HSE run on Si3N4/Al0.25Ga0.75N (polar faces), N atom (bonded to 1 N at 1.65 Å, 2 Si at 1.75 to 1.86 Å and 1 Ga at 2.10 Å; 3.4 Å from the defect's centre; 1.3 Å into the amorphous Si3N4 from the interface at the metal face (0001) of Al0.25Ga0.75N) at an N dangling bond (backed by two Si and one Al) with Se in place of the N (charge +2; 1.4 Å into the amorphous Si3N4 from the interface at the metal face (0001) of Al0.25Ga0.75N) in a stack (remark: one small model of the interface; includes a wider rearrangement of the stack; its carriers may lie in a trap of the stack's own; a bond of the stack has broken) finished: nitrogen partial atomic charge (IAO scheme, ground state) = -0.69 e